Computed values

We ran DFT (PBE) on CeCuAs2 (space group P4/nmm) and found that its formation enthalpy is -0.84 eV per atom.

We ran r2SCAN meta-GGA on Th$_2$RuRhGe$_2$ (space group Imm2) and found that its formation enthalpy is -0.83 eV per atom.

Measurements on Mn4N (Pm-3m) find a formation enthalpy of -30.5 kcal/mol (ε, 298 K). We ran r2SCAN meta-GGA on antiperovskite Mn$_4$N (space group Pm$\bar{3}$m) and found that its formation enthalpy is -0.31 eV per atom.

When ordered ZrI$_{1.25}$Br$_{0.75}$ (space group Pm) (spin polarisation off) is calculated with HSEsol, the formation enthalpy is -1.22 eV per atom.

We ran r2SCAN meta-GGA on Cu$_2$Ge$_2$O$_7$ (space group C2/m) and found that its formation enthalpy is -1.10 eV per atom.

When CsCuTe (space group Cmcm) is calculated with HSEsol, the formation enthalpy is -0.66 eV per atom.

When Li$_2$CaOs$_2$O$_7$ (space group I4/mmm) is calculated with r2SCAN meta-GGA, the formation enthalpy is -1.78 eV per atom.

When YTa$_3$C$_4$ (space group P4/mmm) is calculated with r2SCAN meta-GGA, the formation enthalpy is -0.54 eV per atom.